With r2SCAN, with faces that a learned potential relaxed and DFT didn't, we obtain for NbRu intermetallic in P4/mmm a 5 nm particle formation energy from slabs optimized with a machine learning potential rather than DFT of 0.098 eV/atom.
With r2SCAN, we obtain for TmY₃Bi₈Ta₄O₂₈ in P2/m a calculated density of 8.54 g cm⁻³ and a ΔE vs. competing phases of 58 meV per atom.
With r2SCAN+rVV10, we obtain for the (114) face of Y₃Pd₂Ag₃ intermetallic in Cmcm a surface energy σ of 1.30 J m-2.
Calculations on Y₂(CN₂)₃ in C2/m with r2SCANh yield an E_f of -0.94 eV/atom.
With r2SCAN+U ΔSCF, scaled to measurement, we obtain for Ba₂LaSbO₆ in R3̄ an estimated lowest 4f→5d absorption energy of Ce³⁺ of 3.28 eV.
Calculations on Hf2V3Co in P63/mmc with r2SCAN yield a G-modulus of 60 GPa and an elastic modulus (E) of 160 GPa.
Calculations on ordered InTe₀.₅Se₀.₅ in R3m with r2SCAN yield a calculated density of 5.33 g cm⁻³, a ΔE vs. competing phases of 20 meV per atom and an E_coh per atom of 2.96 eV/atom.
With r2SCAN, we obtain for SmPdSb₂ (samarium palladium antimonide) in P4/nmm an E_f of -0.92 eV/atom.
Calculations on the (110) face of Pd₃Ag₄ intermetallic in Immm with r2SCAN (remark: on (110), next to Ag and Pd) yield an Ea(O₂(g) dissociative adsorption, r2SCAN) of 0.38 eV, an O₂ dissociation barrier relative to the adsorbed molecule at the r2SCAN level of 1.059 eV, a transition-state (TS) energy for O₂ splitting at the r2SCAN level of 0.38 eV and a r2SCAN final-state (FS) energy of O₂ split into neighbouring adsorbates of -0.88 eV.
Calculations on Sc6MgIr5 in Immm with r2SCAN yield a G-modulus of 69 GPa and an elastic modulus (E) of 181 GPa.
Calculations on WBe₈Ge₇As₁₆ in I4̄ with r2SCAN yield a V/N of 19.9 Å^3/atom.
Calculations on BaSnSi3O9 in P-6c2 with LDA yield a G-modulus of 52 GPa and an elastic modulus (E) of 136 GPa.